Computed values

Within DFT (LDA), ScIn2GaO6 (R3) (remark: without LO-TO splitting) is found to have a top optical phonon of 637 cm⁻¹.